First-principles data

Fe8CuNi3 intermetallic (No. 164)
functional: EAM (force field)
average volume per atom: 11.5 Å^3/atom

RuIr intermetallic (No. 187), (0001) biaxial strain, ε = -2.4%
functional: CHGNet 0.3.0 (machine-learned potential)
average volume per atom: 14.0 Å^3/atom